DFT results

We ran r2SCAN on Ti3Fe2Pd2As4 [Pm] and found that its states at the Fermi level is 0.23 per eV per atom.

We ran r2SCAN on MgPdAgGe [F-43m] and found that its states at the Fermi level is 0.26 per eV per atom.

When monoclinic Th$_{3}$BSe$_{2}$ [C2/m] is calculated with r²SCAN+rVV10, the states at the Fermi level is 0.38 per eV per atom.

We ran r2SCAN on Pt2AuZn5 [I4/mmm] and found that its states at the Fermi level is 0.29 per eV per atom.

We ran r2SCAN on cubic AlCuPtMg [F$\bar{4}$3m] and found that its states at the Fermi level is 0.28 per eV per atom.

When hexagonal Zn$_{4}$CuLa [P$\bar{6}$m2] is calculated with r2SCAN, the states at the Fermi level is 0.41 per eV per atom.

When rhombohedral Rh$_{3}$SrSi$_{7}$ [R$\bar{3}$c] is calculated with r2SCAN, the states at the Fermi level is 0.26 per eV per atom.

When rhombohedral InTlMg$_{2}$ [R$\bar{3}$m] is calculated with r2SCAN, the states at the Fermi level is 0.34 per eV per atom.

We ran r²SCAN+rVV10 on NaCl-type ErSb and found that its states at the Fermi level is 0.11 per eV per atom.

When hexagonal ordered Hf$_{0.5}$Zr$_{0.5}$ [P$\bar{6}$m2] is calculated with r2SCAN, the states at the Fermi level is 0.68 per eV per atom.

When Pd8Zn2Se [P4/mmm] is calculated with r2SCAN, the states at the Fermi level is 0.61 per eV per atom.

When orthorhombic AlCa$_{2}$ [Pnma] is calculated with r2SCAN, the states at the Fermi level is 0.74 per eV per atom.